[HSE06 ΔSCF on r²SCAN+rVV10 geometries] (101)-oriented α-cristobalite SiO2 with a single-silanol surface concentration of 4.9 × 10¹⁴ cm⁻², Cl atom (bonded to W; one of 2 alike) of intact adsorbed WO2Cl2, 0.61 nm⁻² coverage (remark: its lab check passed, but had no case like this): Cl 2p3/2 binding energy (referenced to the vacuum level of the adsorbate-free surface, calibrated to one measured line) = 205.71 eV
[r²SCAN molecular dynamics] surface obtained by adding 7.2 Br atoms per nm² to bare Mo(110), recoil ejection of Br from the surface, bromine at the very top of the slab, attached through 3 Br–Mo bonds, recoiling perpendicularly outward, 0 K, 0.84 nm² cell (remark: this method missed its lab check on differences between elements' cohesive energies; the fragment may still share charge with the slab where its flight was stopped; from the kinematics of one elastic head-on hit from behind, so not a sputtering threshold): minimum He projectile energy E_min for the threshold recoil = 21.9 eV, minimum Ne projectile energy E_min for the threshold recoil = 6.18 eV, minimum Ar projectile energy E_min for the threshold recoil = 4.48 eV, minimum Kr projectile energy E_min for the threshold recoil = 3.98 eV, minimum Xe projectile energy E_min for the threshold recoil = 4.23 eV, critical electron-beam energy for recoil ejection = 129 keV
[RPBE ΔSCF on r²SCAN+rVV10 geometries] bare Cu(111) surface, C atom (bonded to 2 H and 2 C; one of 2 alike) of intact adsorbed trimethyl(pyrrolidino)silane, 0.67 nm⁻² coverage (remark: not checked against measurements): core-level C 1s binding-energy shift (relative to C bonded to 2 H and 2 C in gaseous SiMe3(NC4H8), after adding the adsorbate-free surface's work function) = -0.99 eV
[DD-r²SCAN] monoclinic HfO2 (P21/c), C on O's site next to La on Hf's site, on the O site with 3 Hf neighbours at a mean 2.08 Å, net spin 1 μB at charge +2 and 2 μB at charge +1, in a metastable form at charge +2 (remark: it has rearranged away from the named sites; one charge is never the lowest (negative U); such values missed their lab check): lattice relaxation energy in charge state +2, starting from the relaxed structure of charge state +1 = 1.41 eV, Huang–Rhys factor on the q = +2 potential energy surface, starting from the q = +1 structure = 38, effective phonon energy at charge +2, +2/+1 configuration coordinate = 33 meV, lattice relaxation energy in charge state +1, starting from the relaxed structure of charge state +2 = 1.55 eV, Huang–Rhys factor on the q = +1 potential energy surface, starting from the q = +2 structure = 42, effective phonon energy at charge +1, +2/+1 configuration coordinate = 33 meV
[r²SCAN molecular dynamics] surface obtained by adding 1.3 O atoms per nm² to bare Ru(0001), recoil ejection of RuO from the surface, outward-normal kick to the whole RuO group incl. shared ligands, 9 Ru-Ru and 2 O-Ru bonds to the surface, Ru 1.09 Å below the highest atom, 0.76 nm² cell, 0 K, single trajectory at 10.3 eV recoil, departing fragment = kicked atoms plus ligands still attached, minus any that broke away: sphere-integrated spin magnetization of the escaping fragment at 14.13 fs = 0.00 μB, sphere-integrated spin magnetization of the escaping fragment at 28.37 fs = 2.02 μB, sphere-integrated spin magnetization of the escaping fragment at 44.06 fs = 2.71 μB, sphere-integrated spin magnetization of the escaping fragment at 64.56 fs = 3.00 μB, sphere-integrated spin magnetization of the escaping fragment at 88.56 fs = 3.02 μB, sphere-integrated spin magnetization of the escaping fragment at 115.56 fs = 3.39 μB
[TASK on r²SCAN+rVV10 geometries] a shorted capacitor of wurtzite AlN (0001) between Pt(111) electrodes, 8 cation planes thick, fcc Pt strained to fit the film, abrupt single-domain model, with 1/3 N added for each outermost cation at its top interface, polarized toward the top interface (remark: the same calculation in HSE06 missed its lab check; an electrode reconstructed): electron SBH at the interface on the tail side of the polarization vector = 4.39 eV, electron barrier height for polarization directed toward the interface = 3.87 eV, Schottky barrier for holes ΦBp (P away from the contact) = 1.61 eV, p-type SBH (polarization into the interface) = 2.13 eV
[r²SCAN-D4//ωB97X-D3(BJ)] post-reaction complex of the ligand exchange SnCl2 + In(CH3)3 → Sn(CH3)Cl + In(CH3)2Cl in the gas phase, spin multiplicity 1 (remark: not checked against measurements): 298 K enthalpy referenced to the isolated reactants = -133.6 kJ/mol
[hybrid DFT (HSE06)] zinc on the hafnium site near the interface of a-HfO2 on a-InGa3Zn2O8, at a depth of 2.5 Å in amorphous HfO2 from interface 2, 6-fold coordinated by O (remark: one site in one model; this method missed its lab check): A_iso(17O) of the atom with the highest spin population, q = -1 = -53.1 MHz
[HSE06-D3(BJ)//r²SCAN+rVV10] hydrogen-passivated silicon (110) surface outside the reaction site, reaction AsH3(g) → AsH2* + H* (dissociative adsorption) at two top atoms that face each other across a trough (bare Si and bare Si), surface cell area 1.25 nm² (remark: not checked against measurements): precursor-state adsorption energy before reaction (negative = bound) = -0.37 eV, reaction energy relative to the separated reactants = -2.81 eV
[rev-vdW-DF2//r²SCAN+rVV10] H/Ge(111) at a coverage of one H on every top-layer Ge atom, etch step (*Ge)SiH2Cl + HF(g) → *GeH + SiH2ClF(g) (HF breaking the last Si-Ge back bond), 1.25 nm² supercell (remark: not checked against measurements): adsorption energy of the pre-reaction complex (negative if exothermic) = -0.23 eV, overall reaction energy (isolated reactants to isolated products) = -0.82 eV, ΔE (separated reactants → adsorbed products) = -1.01 eV, energy required to desorb the volatile reaction product = 0.20 eV
[hybrid DFT (HSE06)] baddeleyite (ZrO2), Al–C defect pair (Al_{Zr}–C_{O}), global-minimum configuration found for each charge state (remark: not checked against measurements): formation energy relative to the unstrained crystal at -1.5% hydrostatic volume strain, charge +1, Fermi energy at the valence band edge = -11 meV, formation energy relative to the unstrained crystal at +1.5% hydrostatic volume strain, charge +1, Fermi energy at the valence band edge = 3 meV, ΔE_form (-2% biaxial strain, (001) plane, q = +1, EF at VBM) = 112 meV, ΔE_form (+2% biaxial strain, (001) plane, q = +1, EF at VBM) = -222 meV, ΔEf (q = +1, EF = E_VBM) at -1% strain under uniaxial stress along [100] = 79 meV, ΔEf (q = +1, EF = E_VBM) at +1% strain under uniaxial stress along [100] = -82 meV
[PBEsol ΔSCF on r²SCAN geometries] 4H-SiC, Mg–N defect pair (Mg_{Si}–N_{C}), 4H polytype, charge -1, on the Si site with 4 C at 1.88 to 1.89 Å and the C site with 4 Si at 1.88 to 1.90 Å, atom: N with 3 Si at 1.82 Å and 1 Mg at 2.09 Å, part of the defect (remark: such values missed their lab check): N 1s core-level binding energy shift relative to substitutional N on the C site in charge state +1 = -1.60 eV
[TASK] As on the Ga sublattice near the interface of an In0.5Ga0.5As film pseudomorphic to InP(001), 8.1 Å deep in In0.5Ga0.5As, measured from interface 1, 4-fold coordinated by As (remark: one site in one model; the same calculation in HSE06 missed its lab check): +2/+1 trap level above the In0.5Ga0.5As valence band edge = 0.11 eV, +1/0 trap level above the In0.5Ga0.5As valence band edge = 0.43 eV
[DFT (r2SCAN)] cubic W (No. 223), Ir impurity (remark: this method missed its lab check on differences between solutes): equilibrium vacancy-mechanism diffusion activation energy Q, measured from its lowest-energy site = 7.01 eV
[ωB97M-V/SMD//B3LYP-D4] TS1 for cleavage of the Si–N bond of Si(NH2)3–NH2 (silicon nitride cluster model) by aqueous HF, no further explicit waters, etchant at 1 mol/L, associative path; at this point: Si-F forms and H transfer: Si-N Wiberg bond order (bond to the leaving group) = 0.50, net atomic charge of the silicon centre from intrinsic atomic orbitals = 1.76 e, leaving-nitrogen IAO charge = -0.79 e, WBI of the forming Si–F bond = 0.15
[DFT (r2SCAN)] anatase TiO2 (No. 141), Y incorporated on the Ti sublattice (Y_{Ti}): Bader charge of the Y atom in charge state +2 = 2.25 e, Bader charge of the Y atom in charge state +1 = 2.26 e
[rev-vdW-DF2] ligand dissociation Al(N(CH3)2)2Cl(ad) → Al(N(CH3)2)Cl(ad) + N(CH3)2(ad) on Ni2Al3(10-11) (Al-terminated): Al-N bond length in the transition state (breaking bond) = 3.02 Å, magnitude of the TS imaginary frequency with the slab atoms held fixed = 106 1/cm, net atomic Bader charges summed over the adsorbate in the transition state = -1.42 e, ZPE correction to the forward barrier = -0.07 eV
[harmonic transition-state theory on RPBE//rev-vdW-DF2] the reaction SiH3N(CH3)2* → N(CH3)2* + SiH3* on Si-terminated IrSi(011) (axes b < a < c) precovered with 7.6 Si per nm², 1.57 nm² cell (remark: may be too fast, as any rise to the separated fragments isn't counted): decadic logarithm of the forward rate coefficient in s⁻¹ at 200 °C = 9.3, decadic logarithm of the forward rate coefficient in s⁻¹ at 300 °C = 9.8, decadic logarithm of the forward rate coefficient in s⁻¹ at 400 °C = 10.2, log10 γ at 300 °C, γ = reaction probability per gas-surface collision = -9.1
[PBE0-D3(BJ)//ωB97X-D3(BJ)] Br + Al(C2H5)3 → HBr + Al(CH3CH)(C2H5)2 (abstraction, gas phase): ΔH_rxn at 298 K = 15.1 kJ/mol
[HSE06//r²SCAN+rVV10] SrO-terminated (001) face of tetragonal SrTiO3, bare to begin with, after each of 7.4 O per nm² is replaced by 2 Cl, removal of one surface atom as SrCl2(g), surface unit cell of 1.21 nm² (remark: not checked against measurements; a rebuilt layer, which a real surface needn't reach; an upper bound): lowest-energy removal cost among the sites examined, any ligands taken off the surface = 3.42 eV
[ωB97M-V/SMD//B3LYP-D4 with 12 explicit outer waters plus a DLPNO-CCSD(T) correction found without them] loss of H⁺ from [Sc(C2H5NO2)(OH)(H2O)4]²⁺ to form [Sc(C2H4NO2)(OH)(H2O)4]⁺ in aqueous solution, ligand, in any protonation state: glycinate (remark: the same calculation in ωB97M-V/SMD missed its lab check; the method's mean absolute error on like measurements is 1.9 log units): dissociation constant (pKa, 25 °C) = 5.3
[DFT (r2SCAN)] a-InGaZnO (In:Ga:Zn = 1:1:2), Zn atom (neighbours O at 1.94, 1.96 and 1.98 Å; nearest metal Zn at 2.64 Å; 1.86 Å from the defect) with the most spin in its sphere at an O vacancy with one H 2.1 Å away (charge 0; as H on metal; the missing O was bonded to 1 In, 1 Ga and 2 Zn; the metals nearest to the vacant site are Zn at 1.6 Å, Zn at 1.9 Å, In at 2.2 Å, Ga at 3.0 Å and Ga at 3.5 Å) (remark: a learned potential made the glass; it may ionize in a larger cell; this form is never the stable one in HSE06): atomic s spin population ρs in the PAW sphere = 0.055 electrons, l = 1 projected spin population in the atom's PAW augmentation sphere = 0.054 electrons, local d spin magnetization in the PAW sphere = 0.008 electrons
[LAK with a full core hole on r²SCAN geometries] amorphous In-Ga-Zn oxide (In:Ga:Zn = 2:1:3), O atom (neighbours Ga at 2.01 Å (which has 4 O), Ga at 2.01 Å (4 O), Zn at 2.06 Å (4 O), Zn at 2.14 Å (4 O); 2.21 Å from the defect) at an O vacancy (charge +2; the missing O was bonded to 1 In, 1 Ga and 2 Zn; nearest metals Zn at 2.1 Å, Zn at 2.2 Å, In at 2.4 Å, Ga at 2.5 Å and In at 3.0 Å), 1 eV broadening, energy scale calibrated to ZnO's measured peak (remark: such values missed their lab check; a learned potential made the glass): O K-edge absorption onset at a cross section of 0.25 Mb = 532.72 eV, center of mass of the O K-edge XAS spectrum between 528 and 548 eV = 537.97 eV, oxygen K-shell absorption peak energy Ep (only peak) = 535.1 eV
[PBE0-D3(BJ)//ωB97X-D3(BJ)] gas-phase dissociation SbCl2(NEt2) → SbCl(NEt2) + Cl (remark: not checked against measurements): bond dissociation energy at 0 K = 3.48 eV